Calculated properties

At the r2SCAN level, a neutral Cu-on-Si antisite (site 1 of 2) in CuGaSi2O6 (R3) (40-atom cell) shows a computed maximum bandgap in the neighbourhood of the Fermi energy of 1.851 eV and a computed gap between the highest occupied and lowest unoccupied levels of 0.085 eV. According to DD-r2SCANH, Bi₂S₃O₁₂ (C2/c, monoclinic) has a computed maximum bandgap in the neighbourhood of the Fermi energy of 7.677 eV and a computed gap between the highest occupied and lowest unoccupied levels of 7.677 eV. According to DD-r2SCANH, a neutral sulfur vacancy defect (site 3 of 4) in Mg₃Cd₃S₄Te₂ (Cm, monoclinic) (supercell of 36 atoms) has a computed maximum bandgap in the neighbourhood of the Fermi energy of 2.347 eV and a computed gap between the highest occupied and lowest unoccupied levels of 2.347 eV. According to r2SCAN50, Cs₂Rb₂OBr₂ (I4/mmm, tetragonal) has a computed maximum bandgap in the neighbourhood of the Fermi energy of 4.703 eV and a computed gap between the highest occupied and lowest unoccupied levels of 4.703 eV. According to HSE06, neutral manganese on the cobalt site in Co₂Mn₃O₈ (C2/m, monoclinic) (supercell of 26 atoms) has a computed maximum bandgap in the neighbourhood of the Fermi energy of 2.089 eV, a computed gap between the highest occupied and lowest unoccupied levels of 2.089 eV, a total spin magnetic moment of the cell of 4 μ_B and a max. atomic spin moment m_s of 4.192 μ_B. According to r2SCAN, substitutional silver on the strontium site in α-strontium metatantalate (1 in every 4 substituted) has a computed maximum bandgap in the neighbourhood of the Fermi energy of 2.672 eV and a computed gap between the highest occupied and lowest unoccupied levels of 0.259 eV. In the lab, undoped SrTa2O6 (orthorhombic, Pnma) shows a band gap of 4.4 eV. According to DSH, Ga substituting for B in h-BN (P63/mmc) (3.12% Ga) has a computed maximum bandgap in the neighbourhood of the Fermi energy of 6.301 eV and a computed gap between the highest occupied and lowest unoccupied levels of 6.301 eV. Experiment gives undoped BN (hexagonal, P63/mmc) a band gap of 6.4 eV (approximate). According to HSE06, substitutional germanium on the nitrogen site in Zr₂N₂Se (P6₃/mmc, hexagonal) (1 in every 16 substituted) has a computed maximum bandgap in the neighbourhood of the Fermi energy of 0.421 eV, a computed gap between the highest occupied and lowest unoccupied levels of 0.310 eV, a total spin magnetic moment of the cell of 1 μ_B and a max. atomic spin moment m_s of 0.201 μ_B. At the HSE06 level, substitutional hafnium on the copper site in stannite Cu₂HgSnSe₄ (I4̄2m, tetragonal) (1 in every 8 substituted) shows a computed maximum bandgap in the neighbourhood of the Fermi energy of 0.307 eV and a computed gap between the highest occupied and lowest unoccupied levels of 0.000 eV. As measured, undoped Cu2HgSnSe4 (tetragonal, I-42m) has a band gap of 0.17 eV. According to DD-RSH-CAM+SOC, substitutional tellurium on the selenium site (site 3 of 3) in Ge₂SSe₃ (Cm, monoclinic) (16.7% Te doping) has a computed maximum bandgap in the neighbourhood of the Fermi energy of 2.228 eV and a computed gap between the highest occupied and lowest unoccupied levels of 2.228 eV. According to DSH, neutral indium on the sodium site (site 3 of 3) in Na₃InCl₆ (R3, rhombohedral) (supercell of 30 atoms) has a computed maximum bandgap in the neighbourhood of the Fermi energy of 4.863 eV and a computed gap between the highest occupied and lowest unoccupied levels of 4.863 eV. According to HSE06, substitutional iridium on the copper site in delafossite copper aluminum oxide (R3̄m, rhombohedral) (1 in every 16 substituted) has a computed maximum bandgap in the neighbourhood of the Fermi energy of 1.717 eV, a total spin magnetic moment of the cell of 2 μ_B and a max. atomic spin moment m_s of 1.560 μ_B.